At the MACE-MPA-0 (machine-learned potential) level, V₄Re₃ [R-3m] shows a volume per atom of 14 A^3/atom.
At the PET-OMat-S+D3(BJ) (machine-learned potential) level, InGa₃Al₃As₇ [R3m] (biaxially strained by -1.5% in the (0001) plane) shows an E_strain of 5.022 meV atom⁻¹ and a mean in-plane stress σ∥ (positive = tensile) of -2.301 GPa.